{"formula": "Cu diffusion along the Al Σ5(001) twist GB (fcc)", "xc": "GGA-PBEsol", "remark": "the same calculation in r2SCAN missed its lab check", "segregation energy from its most stable site in bulk Al (negative if bound) [eV]": -0.28}